First-principles data

crystal  system  theory  remark  computed Eg(doped) − Eg(undoped), taken between host-like band edges [eV]
Sb-doped InAs (F-43m, 6.25% of As sites substituted, 1.1×10²¹ cm⁻³)  ordered neutral dopants, r2SCAN+rVV10 lattice parameters of the pristine host, spin-orbit coupling neglected  TASK on r²SCAN geometries  the same calculation in HSE06 missed its lab check  0.020
β-Ga2O3 (C2/m) with La on 1.67% of the Ga sites (6.3×10²⁰ cm⁻³)  periodic array of neutral dopants, site beside 6 O, at the undoped r2SCAN lattice, no spin-orbit coupling  DFT-r2SCAN  the same calculation in HSE06 missed its lab check; other states lie between the host-like edges  0.072
Sn-substituted AlP (F-43m, 1.56% Sn occupancy on the Al site, 3.8×10²⁰ cm⁻³)  without spin-orbit coupling, periodic arrangement of neutral dopant atoms, undoped bulk r2SCAN cell dimensions  DFT-r2SCAN  the same calculation in HSE06 missed its lab check  -0.015
InSb (F-43m) with N on 6.25% of the Sb sites (9.0×10²⁰ cm⁻³)  periodic array of neutral dopants, at the undoped r2SCAN+rVV10 lattice, no spin-orbit coupling  HSE06 on r²SCAN geometries  this method missed its lab check; the doped cell's gap is inverted; the doped cell is a semimetal  -0.728
Ca-doped InAs (F-43m, 6.25% of In sites substituted, 1.1×10²¹ cm⁻³)  ordered neutral dopants, r2SCAN+rVV10 lattice parameters of the pristine host, spin-orbit coupling neglected  DFT-r2SCAN  the same calculation in HSE06 missed its lab check  0.254
I-doped ZnTe (F-43m, 6.25% of Te sites substituted, 1.1×10²¹ cm⁻³)  ordered neutral dopants, r2SCAN+rVV10 lattice parameters of the pristine host, spin-orbit coupling neglected  DFT-r2SCAN  the same calculation in HSE06 missed its lab check  0.003
α-Ga2O3 (R-3c) with Zr/(Zr+Ga) = 6.25% (2.6×10²¹ cm⁻³)  without spin-orbit coupling, periodic arrangement of neutral dopant atoms, undoped bulk r2SCAN cell dimensions  DFT-r2SCAN  the same calculation in HSE06 missed its lab check  0.270
GaAlAs2 (P-4m2) with Be on 3.12% of the Ga sites (3.4×10²⁰ cm⁻³)  ordered alloy, periodic array of neutral dopants, at the undoped r2SCAN lattice, no spin-orbit coupling  DFT-r2SCAN  the same calculation in HSE06 missed its lab check  0.006
4H-SiC (P63mc) with Cd on 2.78% of the C sites (1.3×10²¹ cm⁻³)  periodic array of neutral dopants, site beside 4 Si (hexagonal), at the undoped r2SCAN lattice, site symmetry 3m, no spin-orbit coupling  HSE06 on r²SCAN geometries  not checked against measurements; another form is close in energy, and other methods may prefer it  0.265
Ge-doped InGaZnO4 (R3m, 11.1% of Zn sites substituted, 1.4×10²¹ cm⁻³)  crystalline, separate Ga and Zn layers, periodic dopants (q = 0, site sym. m), undoped r2SCAN cell, w/o SOC  LAK on r²SCAN geometries  the same calculation in HSE06 missed its lab check  -0.004
P-4m2 Si3Ge with 7.5×10²⁰ Tl atoms/cm³ occupying 6.25% of the Ge positions  periodically doped ordered alloy, neutral impurities, r2SCAN cell parameters from before doping, excluding SOC  DFT-r2SCAN  the same calculation in HSE06 missed its lab check  -0.149
GaN (P63mc) at a doping level of 2.7×10²¹ cm⁻³ (6.25% substitution of Ga by Zr)  without spin-orbit coupling, periodic arrangement of neutral dopant atoms, undoped bulk r2SCAN cell dimensions  LAK on r²SCAN geometries  the same calculation in HSE06 missed its lab check; dopant states pin the Fermi level, so the carrier count is an estimate  0.105
InGaZnO4 (R3m) with [La_Zn] = 7.7×10²⁰ cm⁻³ (6.25% of all Zn sites)  Ga and Zn ordered into separate layers, periodic impurities in the neutral charge state, lattice vectors from r2SCAN before doping, SOC off  DFT-r2SCAN  the same calculation in HSE06 missed its lab check  0.104
MgZnO2 (Pmc21) with 6.25% of the Mg sites occupied by Zr (1.3×10²¹ cm⁻³)  periodically doped ordered alloy, neutral impurities, r2SCAN cell parameters from before doping, excluding SOC  TASK on r²SCAN geometries  the same calculation in HSE06 missed its lab check  -0.177
P-4m2 InAlP2 with 6.8×10²⁰ Zn atoms/cm³ occupying 6.25% of the In positions  periodically doped ordered alloy, neutral impurities, r2SCAN cell parameters from before doping, excluding SOC  LAK on r²SCAN geometries  the same calculation in HSE06 missed its lab check  -0.013
anatase-phase TiO2 (space group I41/amd) with 3.12% of the O atoms replaced by Cl (1.8×10²¹ cm⁻³)  dopants neutral and periodically arranged, cell fixed at undoped r2SCAN, Wyckoff site symmetry m, no SOC  HSE06 on r²SCAN geometries  this method missed its lab check  0.062
AlN (P63mc) at a doping level of 1.3×10²¹ cm⁻³ (2.78% substitution of N by O)  without spin-orbit coupling, periodic arrangement of neutral dopant atoms, undoped bulk r2SCAN cell dimensions  LAK on r²SCAN geometries  the same calculation in HSE06 missed its lab check  -0.263
InP (F-43m) with Y on 6.25% of the In sites (1.2×10²¹ cm⁻³)  periodic array of neutral dopants, at the undoped r2SCAN+rVV10 lattice, no spin-orbit coupling  DFT-r2SCAN  the same calculation in HSE06 missed its lab check  0.261
Si-doped cubic BN (F-43m) with 3.12% of the B sites substituted (2.7×10²¹ cm⁻³)  without spin-orbit coupling, periodic arrangement of neutral dopant atoms, undoped bulk r2SCAN cell dimensions  LAK on r²SCAN geometries  the same calculation in HSE06 missed its lab check  -0.224
Ga-substituted ZnSe (F-43m, 1.56% Ga occupancy on the Zn site, 3.4×10²⁰ cm⁻³)  without spin-orbit coupling, periodic arrangement of neutral dopant atoms, undoped bulk r2SCAN cell dimensions  DFT-r2SCAN  the same calculation in HSE06 missed its lab check  -0.083
InSb (F-43m) with Sc on 3.12% of the In sites (4.5×10²⁰ cm⁻³)  periodic array of neutral dopants, at the undoped r2SCAN+rVV10 lattice, no spin-orbit coupling  HSE06 on r²SCAN geometries  this method missed its lab check  0.162
2H-MoS2 (space group P63/mmc) with Te replacing 1% of the S atoms (3.7×10²⁰ cm⁻³)  layered bulk, neutral dopants in a periodic supercell, undoped r2SCAN+rVV10 lattice parameters, without SOC  LAK on r²SCAN+rVV10 geometries  the same calculation in HSE06 missed its lab check  -0.016
diamond (Fd-3m) with As on 1.56% of the C sites (2.8×10²¹ cm⁻³)  periodic array of neutral dopants, at the undoped r2SCAN lattice, no spin-orbit coupling  TASK on r²SCAN geometries  the same calculation in HSE06 missed its lab check  -0.207
F-substituted anatase TiO2 (I41/amd) ([F] = 9.1×10²⁰ cm⁻³, 1.56% of O sites)  without spin-orbit coupling, periodic arrangement of neutral dopant atoms, undoped bulk r2SCAN cell dimensions  DFT-r2SCAN  the same calculation in HSE06 missed its lab check  0.075